Simulation summary

With r²SCAN, we obtain for Al4Nb2Zr (space group I4/mmm) a formation energy per atom of -0.5 eV/atom.

Calculations on GeSi7O16 (space group Immm) with r²SCAN yield a formation energy per atom of -2.7 eV/atom.